Calculated properties

Within r²SCAN on r²SCAN+rVV10 geometries, a C atom (in a molecule with no bond to the surface; bonded to 2 H and 2 C; one of 2 alike) of intact adsorbed BuNH2 on (101)-oriented α-cristobalite SiO2 with surface concentrations of 2.4 × 10¹⁴ OSi(CH3)3/cm² and 2.4 × 10¹⁴ OH/cm² (coverage = 0.61/nm2) (remark: one of several forms of this termination) is found to have a C Bader charge (ground state) of 0.04 e, a final-state Bader charge of C, including the core-hole charge of -1.09 e, a Bader electron gain ΔN of the adsorbate in response to core ionization (overestimates the transferred charge) of 0.09 and a difference between the highest and lowest initial-state C 1s shifts of like atoms of 0.14 eV.